Calculated properties

We ran ωB97X-D3(BJ) on the reactant complex (RC) for the ligand-exchange reaction TaHCl4 + BH3 → TaH2Cl3 + BH2Cl in the gas phase (multiplicity = 1) and found that its B-Cl bond distance (bond that forms during the reaction) is 3.29 Å and its boron-chlorine bond order from Mayer analysis for the bond that the reaction forms is 0.00.
When the gas-phase insertion BCl3 + GeH2 → BCl2GeH2Cl is calculated with ωB97X-D3(BJ), the length of the reacting B–Cl bond in the first reactant is 1.74 Å, the Mayer's bond order for the reacting boron-chlorine bond in the first-listed reactant is 1.33 and the first reactant's Hirshfeld charge on boron is 0.16 e.